Calculated properties

Crystal, Case, Theory, Remark, Result
rhombohedral YOF, P atom occupying a F lattice site, r²SCAN with HSE06 band edges, an unsure finite-size correction; the host's gap may be too narrow, trap level Et − Ev (4+/6+) 2.23 eV; trap depth Ec − Et (4+/6+) 4.41 eV; trap level Et − Ev (2+/4+) 3.15 eV; trap depth Ec − Et (2+/4+) 3.49 eV
clean (100) surface of TiN, "reaction Mo(C6H6)2 → C12H11Mo* + H* (by C-H scission, on the surface's metal atoms) at a full inhibitor layer of aniline (bound by aniline → C6H6N* + ½ H2; 4.5 per nm²), less one molecule per cell,, 1.78 nm² cell, gas at 10 Pa", transition-state theory on rev-vdW-DF2//r²SCAN+rVV10, not checked against measurements; a structure isn't fully relaxed; other bonds change too; with estimated vibrations, log10 of the fraction of impinging molecules that react at 250 °C -8.1
"loss of one H atom from adsorbed CH3NH2 to the Ni(111) surface, leaving CH2NH2* and H*", -, rev-vdW-DF2, not checked against measurements, "energy change of the surface reaction, each species adsorbed on its own 0.09 eV"
Mn at the coincidence interface of Ir(111) with β-Si3N4(0001), "one solute atom per 1.60 nm², matched at 25:3 surface cells, rotated by 30°, Si3N4 strained by 3.2% and 3.2%", RPBE, "the same calculation in r2SCAN missed its lab check; an idealized interface, with no sites tried inside the Si3N4; includes a transfer of charge that parted faces wouldn't have", "free-surface minus interface segregation energy per solute atom (Rice-Wang, negative = embrittling), with the solute on the Si3N4 fracture surface 0.93 eV"
C15 LaPt2, r2SCAN structure, r²SCAN + spin-orbit coupling, -, Sharvin conductance per unit area through the (001) plane 0.266 ×10¹⁵ S/m²; Sharvin conductance per unit area through the (110) plane 0.274 ×10¹⁵ S/m²; Sharvin conductance per unit area through the (111) plane 0.282 ×10¹⁵ S/m²
reaction Co(Cp)* → Co* + (Cp)* on Co/Si-terminated CoSi2(110), -, RPBE//rev-vdW-DF2, -, activation energy from the adsorbed reactant 0.19 eV
Al(CH3CH(CH2)CH3)Br adsorbed on Al-terminated γ-TiAl(110), -, r²SCAN+rVV10//rev-vdW-DF2, the same calculation in rev-vdW-DF2 missed its lab check; the slab's lower magnetic state isn't used, "E_form using solid Al and HBr, CH4 and H2 gases as references 0.18 eV"
perovskite polymorph of LaLuO3, "(001) film at +3% biaxial strain, space group P21/m", PBEsol, not checked against measurements, "minimum Γ-point optical phonon wavenumber (20-atom cell, without LO/TO splitting) 69 cm⁻¹; Gamma-point frequency of the top optical branch (20-atom cell, nonanalytic term omitted) 630 cm⁻¹"